{"formula": "VInO₄", "sg": "Pnc2", "case": "at a temperature of 300 K", "xc": "r2SCAN", "median heat-carrier MFP [nm]": 23, "median group velocity of heat-carrying phonons [km s⁻¹]": 3.1, "median τ of heat-carrying phonons [ps]": 6.5}
{"formula": "BiBa₅SbO₂", "sg": "P4/mmm", "case": "CB electrons", "xc": "r2SCAN + SOC", "remark": "The undoped crystal's own electrons and holes change the coefficient by 10 μV/K or more up to 10¹⁸ per cm³ at 600 K and up to 10¹⁹ at 900 K, and the second set's often at heavier doping and lower temperature too. Those values hang on the gap, and on giving electrons and holes the same relaxation time. r2SCAN usually makes a gap too narrow. HSE06 gives these bands a gap of 0.52 eV", "peak relaxation-time-normalized power factor at 300 K [×10¹⁰ W/(m K² s)]": 2.5, "peak relaxation-time-normalized power factor at 600 K [×10¹⁰ W/(m K² s)]": 6.7, "peak relaxation-time-normalized power factor at 900 K [×10¹⁰ W/(m K² s)]": 12}
{"formula": "Pr₂O₂Te", "sg": "I4/mmm", "case": "hole transport", "xc": "r2SCAN + SOC", "S (900 K, doping 1e+18 cm⁻³) [μV K⁻¹]": 762, "S (900 K, doping 1e+19 cm⁻³) [μV K⁻¹]": 564, "S (900 K, doping 1e+20 cm⁻³) [μV K⁻¹]": 366, "S (900 K, doping 1e+21 cm⁻³) [μV K⁻¹]": 172}
{"formula": "In₄GeS₃", "sg": "I4/mmm", "xc": "r2SCAN", "vibrational contribution to the free energy at 50 K [meV/atom]": 22, "vibrational contribution to the free energy at 100 K [meV/atom]": 17, "vibrational contribution to the free energy at 200 K [meV/atom]": -8, "vibrational contribution to the free energy at 298 K [meV/atom]": -45, "vibrational contribution to the free energy at 600 K [meV/atom]": -200, "vibrational contribution to the free energy at 1000 K [meV/atom]": -467}
{"formula": "ScKO₂", "sg": "R-3m", "case": "hole transport", "xc": "r2SCAN + SOC", "S (600 K, doping 1e+18 cm⁻³) [μV K⁻¹]": 799, "S (600 K, doping 1e+19 cm⁻³) [μV K⁻¹]": 601, "S (600 K, doping 1e+20 cm⁻³) [μV K⁻¹]": 404, "S (600 K, doping 1e+21 cm⁻³) [μV K⁻¹]": 221}
{"formula": "Sm₂OS₂", "sg": "P2₁/c", "case": "at a temperature of 300 K", "xc": "r2SCAN", "lattice thermal conductivity along the a axis [W/mK]": 3.2, "lattice thermal conductivity along the b axis [W/mK]": 4.0, "lattice thermal conductivity along the c axis [W/mK]": 3.5}
{"formula": "Ag₂TeO₅", "sg": "Cc", "xc": "r2SCAN", "remark": "without LO-TO splitting", "highest optical phonon frequency at Γ [cm-1]": 757}
{"formula": "Cd₄SeS₃", "sg": "R3m", "case": "hole transport", "xc": "HSE06 + SOC", "S (300 K, doping 1e+18 cm⁻³) [μV K⁻¹]": 449, "S (300 K, doping 1e+19 cm⁻³) [μV K⁻¹]": 252, "S (300 K, doping 1e+20 cm⁻³) [μV K⁻¹]": 78, "S (300 K, doping 1e+21 cm⁻³) [μV K⁻¹]": 33}